Simulation summary

HSE06-D3(BJ) on r²SCAN+rVV10 geometries predicts that AcBbA BcCaB-stacked bilayer In₂S₃ (α-In₂Se₃ structure) with the tetrahedral sides facing each other (under +4% biaxial strain, stacking listed bottom to top, anions in uppercase) (remark: not checked against measurements) has an electrostatic potential step (vacuum above minus below) of 73.3 mV.
r²SCAN+rVV10 predicts that initially bare NbN(100), after replacing 5.2 N per nm² by 3 F each (0.78 nm² cell) (remark: a rebuilt layer, which a real surface needn't reach; from a provisional projection; the slab may be too thin) has a mean F-Nb ICOHP (added F bonded to 2 Nb) of -3.46 eV and a mean F-Nb bond order ICOBI (added F bonded to 2 Nb) of 0.38.